DFT results

| compound | space group | case | theory | calculated E$_g$ [eV] |
|---|---|---|---|---|
| tetragonal RuLuBa$_2$O$_6$ | P4/mmm | keeping the Sr$_2$LuRuO$_6$ lattice | PBEsol | 0.00 |
| MnCo3Ga2 | P-3m1 | - | PBEsol | 0.00 |